With r²SCAN, we obtain for HfInB [P3̄m1] an atomic volume of 16.3 Å3/atom.